{"compound": "monoclinic YBiO₃", "space_group": "C2/c", "method": "r2SCAN", "mean phonon frequency (Y) [cm-1]": 189, "mean phonon frequency (Bi) [cm-1]": 106, "mean phonon frequency (O) [cm-1]": 375}
{"compound": "monoclinic ordered Ba₀.₅Sr₀.₂₅Ca₀.₂₅Te", "space_group": "P2/m", "method": "r²SCAN+rVV10", "mean phonon frequency (Ba) [cm-1]": 84, "mean phonon frequency (Sr) [cm-1]": 108, "mean phonon frequency (Ca) [cm-1]": 140, "mean phonon frequency (Te) [cm-1]": 87}
{"compound": "trigonal ordered Mg₀.₅Zn₀.₅O", "space_group": "P3m1", "method": "r2SCAN", "refractive indices for light polarised (across c)": 1.856, "refractive indices for light polarised (along c)": 1.848}
{"compound": "monoclinic La₂B₈O₁₅", "space_group": "P2/c", "method": "r2SCAN", "isochoric specific heat at 298 K [J/(g K)]": 0.536}
{"compound": "monoclinic Al₃AsTe₃", "space_group": "Cm", "method": "r²SCAN and r²SCAN+rVV10", "remark": "signs depend on the cell's orientation", "Pockels coefficient (r42) [pm/V]": 3.27, "Pockels coefficient (r23) [pm/V]": 2.83, "Pockels coefficient (r31) [pm/V]": 2.08, "Pockels coefficient (r53) [pm/V]": 1.72, "Pockels coefficient (r21) [pm/V]": 1.64, "Pockels coefficient (r62) [pm/V]": 1.39}
{"compound": "tetragonal HgBeS₂", "space_group": "I4̄2d", "method": "r2SCAN", "refractive indices for light polarised (across c)": 2.633, "refractive indices for light polarised (along c)": 2.482}
{"compound": "tetragonal CaCu₂Ge₂", "space_group": "I4/mmm", "method": "r²SCAN with spin–orbit coupling", "remark": "The undoped crystal's own electrons and holes change the coefficient by 10 μV/K or more up to 10²¹ per cm³ at 300 K, up to 10²¹ at 600 K and up to 10²¹ at 900 K, and the second set's often at heavier doping and lower temperature too. Those values hang on the overlap, and on giving electrons and holes the same relaxation time. r2SCAN can close a real gap", "undoped conductivity over relaxation time (300 K) [×10¹⁸ per Ω m s]": 730, "undoped conductivity over relaxation time (600 K) [×10¹⁸ per Ω m s]": 730, "undoped conductivity over relaxation time (900 K) [×10¹⁸ per Ω m s]": 720}
{"compound": "hexagonal ThIr₃B₂", "space_group": "P6/mmm", "method": "r2SCAN", "rms displacement along one axis at 0 K (Th) [Å]": 0.030, "rms displacement along one axis at 0 K (Ir) [Å]": 0.031, "rms displacement along one axis at 0 K (B) [Å]": 0.063}
{"compound": "triclinic SbSeS₅", "space_group": "P1", "method": "r2SCAN", "refractive indices for light polarised (at θ = 80° from z and φ = −129° from x)": 2.250, "refractive indices for light polarised (at θ = 17° from z and φ = 105° from x)": 2.432, "refractive indices for light polarised (at θ = 76° from z and φ = −37° from x)": 2.516}
{"compound": "monoclinic MnNbVO₆", "space_group": "Cm", "method": "r²SCAN+U", "remark": "without LO-TO splitting", "top optical phonon [cm-1]": 862}
{"compound": "Ba2FeRuO6", "space_group": "Fm-3m", "method": "r²SCAN+U and HSE06", "highest polar longitudinal frequency [cm-1]": 680}
{"compound": "monoclinic Gd₂HfO₅", "space_group": "C2/c", "method": "r2SCAN", "remark": "without LO-TO splitting", "top optical phonon [cm-1]": 713}
{"compound": "tetragonal dysprosium vanadate", "space_group": "I4₁/a", "system": "at a temperature of 300 K", "method": "r2SCAN", "lattice thermal conductivity within one 100 nm grain (a) [W/(m K)]": 4.8, "lattice thermal conductivity within one 100 nm grain (b) [W/(m K)]": 4.8, "lattice thermal conductivity within one 100 nm grain (c) [W/(m K)]": 4.0}
{"compound": "rhombohedral strontium stannate", "space_group": "R3̄c", "system": "hole carriers", "method": "r²SCAN with spin–orbit coupling", "Seebeck coefficient at 900 K (doping 1e+18 per cm³) [μV/K]": 823, "Seebeck coefficient at 900 K (doping 1e+19 per cm³) [μV/K]": 625, "Seebeck coefficient at 900 K (doping 1e+20 per cm³) [μV/K]": 427, "Seebeck coefficient at 900 K (doping 1e+21 per cm³) [μV/K]": 232}
{"compound": "tetragonal Cu₂BeSnTe₄", "space_group": "I4̄", "method": "r2SCAN", "Frohlich mass (hole) [m_e]": 0.32, "Frohlich mass (electron) [m_e]": 0.20}
{"compound": "Ga4AsP3", "space_group": "P-43m", "system": "at 300 K", "method": "r2SCAN", "cubic forces at classical thermal displacements percent of harmonic": 16, "four phonon percent of heat carrying phonons scattering": 9, "tunnelling percent of conductivity": 0.00}
{"compound": "Ba5LaO6", "space_group": "C2/m", "method": "r2SCAN", "rms displacement at 298 K (Ba, a) [Å]": 0.092, "rms displacement at 298 K (Ba, b) [Å]": 0.091, "rms displacement at 298 K (Ba, c) [Å]": 0.092, "rms displacement at 298 K (La, a) [Å]": 0.078, "rms displacement at 298 K (La, b) [Å]": 0.079, "rms displacement at 298 K (La, c) [Å]": 0.078}
{"compound": "orthorhombic SrPbGeO₄", "space_group": "P2₁2₁2₁", "system": "at a temperature of 300 K", "method": "r2SCAN", "frequency below which heat is carried in 100 nm grains (50%) [cm-1]": 38, "frequency below which heat is carried in 100 nm grains (90%) [cm-1]": 182}
{"compound": "cubic RuSeS", "space_group": "P2₁3", "method": "r2SCAN", "remark": "signs depend on the cell's orientation", "second-harmonic coefficient (d14) [pm/V]": -11.5}
{"compound": "Zn₃B₇O₁₃F boracite", "system": "at a temperature of 600 K", "method": "r2SCAN", "median free path (heat carriers) [nm]": 27, "median speed (heat carriers) [km/s]": 4.4, "median lifetime (heat carriers) [ps]": 4.9}
{"compound": "Y6MnSi2S14", "space_group": "P3", "method": "r²SCAN and PBEsol+U", "largest longitudinal e [C/m²]": 1.90, "largest longitudinal d [pC/N]": 48.9, "largest shear d [pC/N]": 53.9, "size of hydrostatic d [pC/N]": 9.4, "largest longitudinal g [mV m/N]": 165, "largest thickness coupling k2 [%]": 18.4}
{"compound": "orthorhombic cobalt orthovanadate", "space_group": "Cmc2₁", "method": "r²SCAN+U", "rms displacement at 298 K (O, a) [Å]": 0.082, "rms displacement at 298 K (O, b) [Å]": 0.083, "rms displacement at 298 K (O, c) [Å]": 0.082}
{"compound": "tetragonal Ag₂InBSe₄", "space_group": "I4̄", "system": "electron transport", "method": "r²SCAN with spin–orbit coupling", "highest power factor over relaxation time (300 K) [×10¹⁰ W/(m K² s)]": 1.3, "highest power factor over relaxation time (600 K) [×10¹⁰ W/(m K² s)]": 3.6, "highest power factor over relaxation time (900 K) [×10¹⁰ W/(m K² s)]": 6.4}
{"compound": "orthorhombic nickel sulfate", "space_group": "Pmn2₁", "method": "r²SCAN+U", "vibrational free energy (50 K) [meV/atom]": 93, "vibrational free energy (100 K) [meV/atom]": 92, "vibrational free energy (200 K) [meV/atom]": 85, "vibrational free energy (298 K) [meV/atom]": 72, "vibrational free energy (600 K) [meV/atom]": 1, "vibrational free energy (1000 K) [meV/atom]": -145}
{"compound": "orthorhombic cesium cyclopentadienide", "space_group": "Pnma", "system": "electron transport", "method": "r²SCAN with spin–orbit coupling", "Seebeck coefficient at 300 K (doping 1e+18 per cm³) [μV/K]": -567, "Seebeck coefficient at 300 K (doping 1e+19 per cm³) [μV/K]": -370, "Seebeck coefficient at 300 K (doping 1e+20 per cm³) [μV/K]": -186, "Seebeck coefficient at 300 K (doping 1e+21 per cm³) [μV/K]": -63}
{"compound": "cubic Ba₂LaBiO₆", "space_group": "Pn3̄", "method": "r2SCAN", "remark": "has imaginary modes; without LO-TO splitting", "top optical phonon [cm-1]": 660}
{"compound": "trigonal P₂TeO₆F₂", "space_group": "P3̄", "method": "r²SCAN+rVV10", "energy above hull [meV/atom]": 24, "cohesive energy [eV/atom]": 4.68, "density [g/cm³]": 3.48, "formation energy with spin-orbit coupling [eV/atom]": -2.089}
{"compound": "monoclinic KBPO₄F", "space_group": "Cc", "system": "electron transport", "method": "r²SCAN with spin–orbit coupling", "Seebeck coefficient at 300 K (doping 1e+18 per cm³) [μV/K]": -422, "Seebeck coefficient at 300 K (doping 1e+19 per cm³) [μV/K]": -228, "Seebeck coefficient at 300 K (doping 1e+20 per cm³) [μV/K]": -72}
{"compound": "cubic holmium hydride oxide", "space_group": "F4̄3m", "system": "hole carriers", "method": "HSE06", "Seebeck coefficient at 300 K (doping 1e+18 per cm³) [μV/K]": 756, "Seebeck coefficient at 300 K (doping 1e+19 per cm³) [μV/K]": 558, "Seebeck coefficient at 300 K (doping 1e+20 per cm³) [μV/K]": 361, "Seebeck coefficient at 300 K (doping 1e+21 per cm³) [μV/K]": 179}
{"compound": "rhombohedral TlNdSe₂", "space_group": "R3̄m", "method": "r²SCAN+rVV10", "remark": "4f levels left out", "energy above hull [meV/atom]": 0.0, "density [g/cm³]": 6.92, "formation energy with spin-orbit coupling [eV/atom]": -1.551}
{"compound": "monoclinic Bi₂Te₂Se", "space_group": "P2₁/m", "system": "hole carriers", "method": "r²SCAN with spin–orbit coupling", "remark": "The undoped crystal's own electrons and holes change the coefficient by 10 μV/K or more up to 10¹⁹ per cm³ at 300 K, up to 10²⁰ at 600 K and up to 10²¹ at 900 K, and the second set's often at heavier doping and lower temperature too. Those values, of which some even have their sign reversed, hang on the gap, and on giving electrons and holes the same relaxation time. r2SCAN usually makes a gap too narrow. HSE06 gives these bands a gap of 0.17 eV", "Seebeck coefficient at 300 K (doping 1e+18 per cm³) [μV/K]": -91, "Seebeck coefficient at 300 K (doping 1e+19 per cm³) [μV/K]": 163, "Seebeck coefficient at 300 K (doping 1e+20 per cm³) [μV/K]": 216, "Seebeck coefficient at 300 K (doping 1e+21 per cm³) [μV/K]": 50}
{"compound": "tetragonal magnesium silver antimonide", "space_group": "I4̄c2", "method": "r2SCAN", "static permittivity": 32}